Simulation summary

optB88-vdW run on ScIn2AlN4 (P2/m) finished: calculated widest gap near the Fermi level = 0.941 eV, calculated gap between filled and empty levels = 0.941 eV
PBEsol run on YZrAs (No. 139), neutral yttrium self-interstitial (Yᵢ), periodic cell with 30 atoms finished: density of states within about 0.4 eV of the Fermi level = 0.725 states/eV per atom
SevenNet-l3i5 (machine-learned potential) run on Y3Pd2 (P4/mbm), (100) surface, 3.8 Å film finished: surface energy = 0.9 J/m2
LDA run on Ag7Al (P-1), neutral Ag interstitial, 24-atom cell finished: density of states within about 0.4 eV of the Fermi level = 0.260 states/eV per atom
r²SCAN run on Rh₇Al (No. 225), gold-on-rhodium substitution (Au(Rh)) (next to 2 Al and 10 Rh), on 1 of 28 sublattice sites finished: lattice constant a = 7.608 Å, mean distance from the doped site to its 12 nearest neighbours = 2.730 Å, change in volume per atom = 0.823 %
HSE06 run on CZSiS (Cu₂ZnSiS₄) (No. 31), scandium-on-zinc substitution (Sc(Zn)), on 1 of 4 sublattice sites finished: calculated widest gap near the Fermi level = 1.664 eV, calculated gap between filled and empty levels = 0.909 eV, net spin moment of the cell = 1 μB, largest spin moment on one atom = 0.601 μB [lab value: undoped Cu2ZnSiS4 (orthorhombic, wurtzite-derived, Pmn21): band gap = 3.25 eV]
LDA (VWN) run on V₂Te (No. 129) finished: density of states within about 0.4 eV of the Fermi level = 0.845 states/eV per atom
r²SCAN run on Co₆Ni₃Cu (No. 38), neutral nickel vacancy (V(Ni)) (next to 8 Co, 2 Cu and 2 Ni), periodic cell with 30 atoms finished: mean outward shift of the defect site's first shell of neighbours = -0.025 Å, largest shift of a host atom = 0.065 Å
HSE06 run on GaAlAs2 (P3m1), Pb substituting for Ga (site 1 of 3), 1 in 12 finished: calculated gap between filled and empty levels = 0.000 eV
r²SCAN run on Ag₂Cu₃Al₂ (No. 12) finished: density of states within about 0.2 eV of the Fermi level = 0.255 states/eV per atom
HSE06+D3 run on MgSnAt4 (C2/m), sheet, 2 layers finished: ionization potential = 5.6 eV
r²SCAN run on Sc₂ZrO (No. 194), (112̄0) slab, 7.9 Å thick layer finished: mean distance to the nearest neighbour = 2.360 Å, distance between the film's outermost nuclei = 6.338 Å, shortest distance between two atoms = 2.060 Å
r2SCAN+D3(BJ)-ATM run on Zr₂NbSi₂ (No. 127), neutral niobium antisite on the zirconium site (Nb(Zr)), periodic cell with 30 atoms finished: density of states within about 0.4 eV of the Fermi level = 0.425 states/eV per atom
rev-vdW-DF2 run on Ti3Ta2Ge3 (P63/mcm) finished: density of states within about 0.4 eV of the Fermi level = 0.737 states/eV per atom
r2SCAN+D3(BJ) run on Pt₅S₅Se₄Te (No. 156), neutral oxygen at an interstitial site (Oᵢ), 45-atom supercell, elemental reference states finished: formation energy = -1.0 eV
MS-B86bl run on MnC2O6 (R-3), sheet, 2 layers finished: largest spin moment on one atom = 2.799 μB